Computed values

Crystal	Symmetry	Method	Elastic Debye temperature [K]
monoclinic RuSbAs	P2₁/c	PBEsol	275.7